First-principles data

- Be1 Cd1 Se2 (space group Pna2₁): r2SCAN meta-GGA (remark: signs depend on the cell's orientation) ionic contribution to the electro-optic coefficient r33 0.14 pm/V, ionic contribution to the electro-optic coefficient r23 -0.40 pm/V, ionic contribution to the electro-optic coefficient r42 -0.09 pm/V, ionic contribution to the electro-optic coefficient r51 -0.24 pm/V, ionic contribution to the electro-optic coefficient r13 0.05 pm/V
- Al1 Bi1 S5 Sr2 (space group Cmc2₁): r2SCAN meta-GGA (remark: signs depend on the cell's orientation) ionic contribution to the electro-optic coefficient r51 -4.73 pm/V, ionic contribution to the electro-optic coefficient r23 -2.66 pm/V, ionic contribution to the electro-optic coefficient r33 -1.49 pm/V, ionic contribution to the electro-optic coefficient r13 -1.60 pm/V, ionic contribution to the electro-optic coefficient r42 0.33 pm/V
- F4 Ge1 Mg1 (space group C2): r²SCAN and r²SCAN+rVV10 (remark: signs depend on the cell's orientation) ionic contribution to the electro-optic coefficient r61 1.21 pm/V, ionic contribution to the electro-optic coefficient r41 -1.13 pm/V, ionic contribution to the electro-optic coefficient r43 -1.05 pm/V, ionic contribution to the electro-optic coefficient r52 -0.73 pm/V, ionic contribution to the electro-optic coefficient r22 0.00 pm/V, ionic contribution to the electro-optic coefficient r12 0.17 pm/V
- K6 Mg1 O4 (space group P6₃mc): r2SCAN meta-GGA (remark: signs depend on the cell's orientation) ionic contribution to the electro-optic coefficient r33 0.63 pm/V, ionic contribution to the electro-optic coefficient r13 0.39 pm/V, ionic contribution to the electro-optic coefficient r51 -0.48 pm/V